| Compound | Theory | Remark | Activation enthalpy ΔH‡ at 298 K for the singlet pathway from isolated reactants [kJ mol⁻¹] |
|---|---|---|---|
| reaction of SiCl₄ with CH₃CH₂OH to form SiCl₃OCH₂CH₃ and HCl in the gas phase | CCSD(T)//ωB97X-D3(BJ) | the same calculation in ωB97M-V missed its lab check on activation energies; part of the path wasn't followed, so the barrier may be higher | 64.5 |